DFT results

Within r²SCAN+rVV10, Ni substituting for Si at the coincidence interface of C54 TiSi2(001) with two sheets of graphene (substituting on the most open Si site, one solute atom per 0.59 nm², matched at 1:4 surface cells, rotated by 0.1°, graphene strained by -2.8% and -3.4%, with a the shortest axis and c the longest) (remark: not checked against measurements; an idealized interface, with no sites tried inside the graphene; the solute relaxes over 1 Å off that site) is found to have a solute segregation energy, referenced to a substitutional site in bulk TiSi2 (negative values favour segregation) of -1.29 eV.